First-principles data

Compound  Symmetry  System  Theory  Density of states N(E) averaged over approximately EF ± 0.2 eV [states/eV per atom]  ⟨vF⟩ [10⁵ m/s]
ordered Hf0.5Zr0.5N  #123  at 6 GPa  rSCAN  0.296  10.46